Simulation summary

formula  space group  system  method  remark  specific surface energy [J/m²]
trigonal Ti$_{6}$N (titanium nitride)  No. 162  (11$\bar{2}$1) slab  r2SCAN  -  2.32
LiHfAl6  Fm-3m  (111) surface  r2SCAN  -  0.96
A15 V$_{3}$Sb(221)  -  -  r2SCAN  -  2.31
monoclinic GeSi$_{2}$As$_{3}$(010)  No. 8  -  r²SCAN+D4  -  1.33
cubic Ti-W compound TiW(210)  No. 227  -  r2SCAN  -  2.65
tetragonal Hf-Mo-In compound Hf$_{2}$MoIn(001)  No. 123  -  r2SCAN  -  1.52
monoclinic CsYI$_{4}$ (cesium yttrium iodide)  No. 15  (22$\bar{1}$) slab  r²SCAN+rVV10  -  0.17
HgAlI4  P-1  (11-1) surface  r²SCAN+rVV10  -  0.13
honeycomb layered Na$_{3}$BiNi$_{2}$O$_{6}$(131)  -  -  r²SCAN+U  -  0.86
orthorhombic Ti$_{3}$N$_{2}$ (titanium nitride)  No. 71  (105) slab  r2SCAN  -  2.14
tetragonal Mg-Zr-Sn compound Mg$_{2}$ZrSn(112)  No. 123  -  r2SCAN  -  1.15
tetragonal SrCu$_{2}$O$_{4}$ (strontium copper oxide)  No. 88  (103) slab  r2SCAN  may be polar  1.25
trigonal CoIn$_{16}$Si$_{15}$O$_{48}$(11$\bar{1}$)  No. 149  -  r2SCAN  -  1.07
monoclinic Ca$_{8}$PbZn$_{7}$O$_{16}$ (calcium lead zinc oxide)  No. 8  (001) slab  r2SCAN  -  0.82
monoclinic BaBi$_{2}$O$_{4}$ (barium bismuth oxide)  No. 12  (60$\bar{1}$) slab  r2SCAN  -  0.15
Ba6SnSbN2  P-6m2  (10-10) surface  r2SCAN  -  0.41
full-Heusler Ni$_{2}$TiSn(210)  -  no spin  PBEsol  -  1.88
Mn2VAl  Fm-3m  (210) surface  r2SCAN  -  2.06
arsenopyrite iron arsenide sulfide(010)  -  no spin  r2SCAN  -  1.29
Nb3Bi  Pm-3n  (100) surface  r2SCAN  -  1.87
cubic Mg-Au compound MgAu$_{7}$(110)  No. 225  -  r²SCAN+rVV10  -  1.30
orthorhombic LiZnI$_{3}$ (lithium zinc iodide)  No. 36  (190) slab  r²SCAN+rVV10  perhaps lowered by a distortion  0.21
triclinic Zr-Mn-Ni compound Zr$_{3}$Mn$_{2}$Ni$_{4}$(110)  No. 2  -  r2SCAN  -  2.18
monoclinic ordered Sr$_{1.875}$Ca$_{0.125}$CoNbO$_{6}$(011)  No. 8  no spin  r²SCAN+U  -  1.39
Cd4ZnSe5  R3m  (11-23) surface  r2SCAN  -  0.44
Sr3Ge2O7  P-1  (001) surface  r²SCAN+rVV10  -  0.67
orthorhombic Ca$_{3}$Pd$_{4}$As$_{4}$ (calcium palladium arsenide)  No. 47  (110) slab  r2SCAN  -  0.93
SrMgCu10  Pmmm  (001) surface  r2SCAN  -  1.16
orthorhombic Li-Sr-Ga compound LiSr$_{2}$Ga$_{7}$(110)  No. 21  -  r2SCAN  -  0.79
CoNb8Mo3O32  P1  (1-20) surface  r2SCAN  may be polar  0.62
AgIn2SbTe2  I-4m2  (001) surface  r²SCAN+rVV10  -  0.30
rhombohedral Pd-Au compound PdAu$_{6}$(21$\bar{3}$7)  No. 166  -  r2SCAN  -  1.05